Simulation summary

r2SCAN predicts that Sn$_2$OIF in P2$_1$/m has a magnetic moment of 0.00 μB/atom.
r2SCAN gives MgTi3N4 in R-3m a least plasma energy over polarisations of 2.43 eV, a ratio of the second-greatest to the greatest of the three principal plasma energies of 1, a share of sunlight that a flat surface absorbs of 47 %, a transmittance of daylight through a film 200 nm thick of 2 %, a plasmonic quality −ε1/ε2 at 555 nm of 0.00 and a reflectance at 555 nm of 17 %.